Crystal & Symmetry & Case & Method & Remark & Lattice constant a [Å] & b-axis length [Å] & Lattice parameter c [Å] & Average distance from the dopant site to its 12 nearest neighbors [Å] & Relative change in volume per atom [%] \\
\hline
Al2Mn & Cmcm & thallium dopant on an aluminum site (next to 6 Al and 6 Mn), 1 in 24 & DFT (r2SCAN) & not the ground state & 3.747 & 12.16 & 3.759 & 2.794 & 2.372 \\